Computed values

LAK gives V_O defect in a stack of a-Al2O3 sandwiched between W(110) electrodes (N = 8.8×10¹³ cm⁻², a-Al2O3 site coordinated to 3 Al, 3.7 Å from the electrode's outermost plane at interface 1) (remark: one site in one model; not checked against measurements) a formation energy at the Fermi energy of the electrode, using the O2 molecule as the chemical potential reference of 6.56 eV and an oxygen scavenging energy of this site, with the O ending as an interstitial in the electrode interior (negative = favorable) of 7.29 eV.
optB88-vdW//r2SCAN+rVV10 predicts that bis(tert-butylimido)bis(dimethylamido)molybdenum adsorbed on a full inhibitor layer of 3-hexyne (bound by hexyne → C6H9* + ½ H2; 3.4 per nm²) on bare W(110) surface (simulation cell cross-section 1.48 nm²) (remark: not checked against measurements; its electronic state is in doubt) has a molecular adsorption energy (negative if bound) of -1.08 eV.
DFT-PBEsol gives the Σ17 (223)[1-10] symmetric tilt grain boundary in rock-salt ZrN (remark: not checked against measurements) an EGB of 2.283 J/m2.
DFT-HSE06 predicts that hydrogen interstitial (H_i) in low-density amorphous InGaZnO4, density 5.24 g/cc (simulation cell of 168 atoms, sample ID 3) (remark: a learned potential made the glass; the activation energy is too high, to judge by measurements) has a minimax barrier for long-range diffusion starting at the lowest-energy site, charge state +1 of 1.25 eV.
binary-encounter-Bethe (BEB) theory on Hartree-Fock orbitals with an ωB97M-V threshold gives gaseous CrBr (name: chromium monobromide) (remark: not checked against measurements; Hartree-Fock's electronic state may differ from DFT's) a total electron-impact ionization cross section at 70 eV of 8.07 Å², a total electron-impact ionization cross section at 100 eV of 7.58 Å², a total electron-impact ionization cross section at 200 eV of 5.85 Å², a total electron-impact ionization cross section at 500 eV of 3.43 Å² and a total electron-impact ionization cross section at 1000 eV of 2.09 Å².
ωB97M-V//ωB97X-D3(BJ) gives dissociative ionization of gaseous WCl5(OH) to WCl5⁺ + OH + 2e⁻ by electron impact (remark: not checked against measurements) an Eth (thermochemical, 0 K) of 11.51 eV.
r2SCAN on r2SCAN+rVV10 geometries predicts that a C atom (in C4H10Al; bonded to 3 H and C; one of 2 alike) of reacted AlEt3 (split into C4H10Al (on O) and C2H5 (on Si)) on amorphous SiO2 with 4.1 OH per nm² (coverage 0.69 per nm²) (remark: one small patch, and a learned potential made the glass; the surface is metastable, as it has a lower form; other products may be lower) has a Bader atomic charge q(C) in the electronic ground state of 0.04 e, a Bader charge on core-ionised C, counting the hole's positive charge of -1.11 e and an adsorbate Bader electron gain in the core-hole state (overstates charge transfer) of 0.08.
DFT-r2SCAN gives the Σ9 (5 5 11)/(1 1 13)[1-10] asymmetric tilt grain boundary in diamond-cubic Si (remark: a lower structure may exist) a shortest Si-Si distance of 2.31 Å.
r2SCAN+rVV10 gives the reaction O-H* + O-Hf(NEtMe)3* → (O)2Hf(NEtMe)2* + HNEtMe (later ligand exchange; following O-H* + Hf(NEtMe)4 → O-Hf(NEtMe)3* + HNEtMe; the grafted Hf is bonded to two O of the surface) on hydroxylated monoclinic HfO2(-111), with 2.3 terminal OH and 2.3 bridging OH per nm² (1.31 nm² cell) (remark: this method missed its lab check on barriers; a higher saddle may lie on the way) a reaction barrier of 1.16 eV, a reverse activation barrier measured from the adsorbed final state of 0.46 eV and an effective energy barrier including the desorption step (largest climb from any state to any later state) of 1.58 eV.
optB88-vdW//rev-vdW-DF2 predicts that the reaction CH3C(CH)NCCH3* → CH3C(CH)N* + CH3C* on Si-terminated CoSi2(111) (remark: not checked against measurements) has a reaction energy at infinite separation of the adsorbed species of 0.26 eV.
DFT-HSE06 predicts that a P interstitial (P_i) in zinc blende GaP [F-43m, no. 216] (ground-state structure at each charge state q) (remark: a charge isn't stable at this strain; not checked against measurements) has a thermodynamic transition level +1/0 above the valence band edge for -2% biaxial strain on (001), in the most stable defect orientation of 1.373 eV.
r2SCAN+rVV10 gives rock salt AlN with Zn on 6.25% of the cation sites and Mo on 2.08% of the cation sites (stress-free, one quasi-random Al44Zn3MoN48 cell) a volume per cation site of 16.76 Å^3.